Computed values

## InMg$_2$Ba$_6$ (space group Fmmm), (110) surface, 11.2 Å thick film
vdW-DF3-opt1 results
near-Fermi-level density of states (DOS, window half-width ≈ 0.2 eV): 1.139 states/eV per atom

## HfSeTe (space group C2/m)
LDA results
near-Fermi-level density of states (DOS, window half-width ≈ 0.2 eV): 0.140 states/eV per atom